r²SCAN run on Hf4CoBi2 (C2/c), Ir substituting for Co, 1 in 4 finished: a-axis lattice constant = 12.20 angstrom, b-axis lattice constant = 11.05 angstrom, cell parameter along the c axis = 5.181 angstrom, average bond length at the dopant site (10 nearest neighbors) = 2.712 angstrom, relative change in mean atomic volume = 1.058 %
DD-r²SCANH run on YInV2O8 (I-4m2), Ti substituting for V (site 2 of 2), 1 in 8 finished: calculated widest DOS gap near the Fermi level EF = 3.666 eV, calculated energy of the lowest unoccupied state relative to the highest occupied state = 1.485 eV, net spin magnetisation per cell = 1 Bohr magnetons, maximum spin magnetic moment on a single atom = 0.252 Bohr magnetons
mBEEF run on Hf₃S₂Se₂Te₂ (C2), 2D sheet, 2 layers finished: effective mass of electrons = 0.38 m0
HSE06 run on β-Ga2Se3 (Cc), C substituting for Ga (site 2 of 2), 1 in 12 finished: calculated widest DOS gap near the Fermi level EF = 1.568 eV, calculated energy of the lowest unoccupied state relative to the highest occupied state = 1.568 eV, net spin magnetisation per cell = 1 Bohr magnetons, maximum spin magnetic moment on a single atom = 0.484 Bohr magnetons; vs experimental value: undoped Ga2Se3 (β, Cc): band gap = 1.98 eV (300 K, electrical)